First-principles data

According to r2SCAN, tetragonal CaCu2F11 (space group I4/mcm) has a nearest neighbours (Cu–F) of 1.75 Å, a nearest neighbours (F–F) of 1.80 Å and a nearest neighbours (Ca–F) of 2.34 Å.